DFT results

PBEsol with spin–orbit coupling + Landauer transport gives the Ta impurity in the coherent twin boundary (Σ3 [1-10](111) symmetric tilt) of FCC Ir (occupying Ir lattice sites, 5.21 solutes per nm²) (remark: the same calculation in r2SCAN missed its lab check on pure metals' clean boundaries; may not be converged) an impurity-induced excess boundary resistance (resistance × area) of 0.295 fΩ m², a RA of 0.433 fΩ m², a mean electron reflectance of 44.0 % and a G/A (Landauer) of 1.018 ×10¹⁵ S/m².
PBEsol with spin–orbit coupling + Landauer transport gives C at the Σ = 5 (310)[001] symmetric tilt grain boundary in bcc W (interstitial, 1.26 solute atoms/nm²) (remark: the same calculation in r2SCAN missed its lab check on pure metals' clean boundaries; may not be converged) an impurity-induced excess boundary resistance (resistance × area) of 0.010 fΩ m², a RA of 1.25 fΩ m², a mean electron reflectance of 50.2 % and a G/A (Landauer) of 0.4018 ×10¹⁵ S/m².
PBEsol + Landauer transport predicts that Ta substituting for Cu at the (211) twin boundary of θ-CuAl$_2$ (boundary loaded with 2.71 solute atoms per nm²) (remark: the same calculation in r2SCAN missed its lab check on pure metals' clean boundaries; may include another fault beside the boundary; a lower, rearranged form isn't counted; the solute changed the boundary's structure; may not be converged) has an impurity-induced excess boundary resistance (resistance × area) of 0.264 fΩ m², a RA of 1.13 fΩ m², a mean electron reflectance of 52.7 % and a G/A (Landauer) of 0.4665 ×10¹⁵ S/m².
LAK + Landauer transport predicts that P at the Σ9 (114)[1-10] symmetric tilt grain boundary in fcc Cu (substituting for Cu, 0.92 solute atoms per nm²) (remark: the same calculation in r2SCAN missed its lab check on pure metals' clean boundaries; a lower structure may exist; may not be converged) has an impurity-induced excess boundary resistance (resistance × area) of 0.086 fΩ m², a RA of 0.208 fΩ m², a mean electron reflectance of 19.0 % and a G/A (Landauer) of 0.9144 ×10¹⁵ S/m².
PBEsol + Landauer transport gives Co at the (114)[1-10] Σ9 STGB of fcc Rh (occupying Rh lattice sites, 3.26 solutes per nm²) (remark: the same calculation in r2SCAN missed its lab check on pure metals' clean boundaries; the functionals differ widely on the added resistance; what a magnetic solute adds depends strongly on the functional; may not be converged) an impurity-induced excess boundary resistance (resistance × area) of 0.037 fΩ m², a RA of 0.456 fΩ m², a mean electron reflectance of 51.8 % and a G/A (Landauer) of 1.136 ×10¹⁵ S/m².
LAK + Landauer transport predicts that Al substituting for Co at the Σ9 (221)[1-10] symmetric tilt grain boundary of fluorite CoSi$_2$ (boundary loaded with 2.36 solute atoms per nm²) (remark: the same calculation in r2SCAN missed its lab check on pure metals' clean boundaries; may not be converged) has an impurity-induced excess boundary resistance (resistance × area) of -0.030 fΩ m², a RA of 2.03 fΩ m², a mean electron reflectance of 62.1 % and a G/A (Landauer) of 0.3060 ×10¹⁵ S/m².
LAK + Landauer transport gives Ni substituting for Al at the Σ5 (310)[001] symmetric tilt grain boundary in L12 Al3Sc (0.95 solute atoms per nm²) (remark: the same calculation in r2SCAN missed its lab check on pure metals' clean boundaries; may not be converged) an impurity-induced excess boundary resistance (resistance × area) of 0.060 fΩ m², a RA of 1.87 fΩ m², a mean electron reflectance of 51.9 % and a G/A (Landauer) of 0.2779 ×10¹⁵ S/m².
LAK + Landauer transport gives silver on the Ni sublattice at the Σ3 (111)[1-10] symmetric tilt grain boundary in NiAl with the CsCl structure (boundary loaded with 3.52 solute atoms per nm²) (remark: the same calculation in r2SCAN missed its lab check on pure metals' clean boundaries; may not be converged) an impurity-induced excess boundary resistance (resistance × area) of 0.162 fΩ m², a RA of 0.879 fΩ m², a mean electron reflectance of 48.7 % and a G/A (Landauer) of 0.5537 ×10¹⁵ S/m².
LAK + Landauer transport predicts that the Ag impurity in a Σ3(110) twist boundary of BCC Mo (occupying Mo lattice sites, 2.37 solutes per nm²) (remark: the same calculation in r2SCAN missed its lab check on pure metals' clean boundaries; may not be converged) has an impurity-induced excess boundary resistance (resistance × area) of 0.159 fΩ m², a RA of 0.951 fΩ m², a mean electron reflectance of 51.4 % and a G/A (Landauer) of 0.5404 ×10¹⁵ S/m².
LDA + Landauer transport predicts that the MnP-type NiSi (111) twin boundary with Mn in place of Si (boundary loaded with 0.88 solute atoms per nm²) (remark: the same calculation in r2SCAN missed its lab check on pure metals' clean boundaries; the solute hardly binds there; the solute's site lies off the boundary plane; what a magnetic solute adds depends strongly on the functional; may not be converged) has an impurity-induced excess boundary resistance (resistance × area) of 0.060 fΩ m², a RA of 1.50 fΩ m², a mean electron reflectance of 48.4 % and a G/A (Landauer) of 0.3220 ×10¹⁵ S/m².
PBEsol + Landauer transport gives Ta substituted for Si at the (131) twin boundary in TiSi$_2$ (C54 structure) (solute density 1.37 per nm², axis labels chosen so that a < b < c) (remark: the same calculation in r2SCAN missed its lab check on pure metals' clean boundaries; may not be converged) an impurity-induced excess boundary resistance (resistance × area) of 0 fΩ m², a RA of 1.92 fΩ m², a mean electron reflectance of 54.4 % and a G/A (Landauer) of 0.2840 ×10¹⁵ S/m².
LAK + Landauer transport predicts that B at the (20-21)[1-210] symmetric tilt boundary in hexagonal close-packed Ru (interstitial, 4.18 solute atoms/nm²) (remark: the same calculation in r2SCAN missed its lab check on pure metals' clean boundaries; may not be converged) has an impurity-induced excess boundary resistance (resistance × area) of 0.017 fΩ m², a RA of 0.484 fΩ m², a mean electron reflectance of 42.1 % and a G/A (Landauer) of 0.8712 ×10¹⁵ S/m².
LAK + Landauer transport predicts that the Σ7 (321) symmetric tilt boundary about [-111] in CsCl-type RuAl with nickel in place of aluminum (boundary loaded with 3.0 solute atoms per nm²) (remark: the same calculation in r2SCAN missed its lab check on pure metals' clean boundaries; may not be converged) has an impurity-induced excess boundary resistance (resistance × area) of 0.24 fΩ m², a RA of 1.42 fΩ m², a mean electron reflectance of 66.0 % and a G/A (Landauer) of 0.4645 ×10¹⁵ S/m².